Formula  Space group  System  Method  Remark  Result
C10H6P4O4  Fmmm, No. 69  -  rVV10  doubtful: the gap is so narrow that the bands may be inverted  hole mass (harmonic mean over directions) 0.185 m_e
Ni3Ti3Ge2Si  Imm2, No. 44  -  LMBJ  -  calculated band gap 0.62 eV
TaW7  C2/m  +1.6% uniaxial strain along [100]  SCAN  -  density of states within about 0.2 eV of the Fermi level 0.375 states/eV per atom
C52H46O4  P-1  at 3 GPa  HSE06+D3(BJ)  -  calculated band gap 2.49 eV
Zr4N5  I4/m  -  PET-OMAD-S (machine-learned potential)  -  volume 12.8 Å³/atom
SnGe7C2  I-4m2  -0.75% uniaxial strain along [100]  r2SCAN  -  lattice constant c 27.62 Å; density 5.663 g/cm³; mean distance to the nearest neighbour 2.253 Å; shortest distance from Ge to its first shell of neighbours 2.118 Å; longest distance from Ge to its first shell of neighbours 2.393 Å; mean transverse strain 0.216 %
Mo2ZrSe2Te4  P3m1, No. 156  -  MS1  doubtful: it includes the strain energy of another functional's geometry  formation energy -0.59 eV/atom
TaGaBa2O6  Fm-3m, No. 225  -  HSE06  -  formation energy -2.87 eV/atom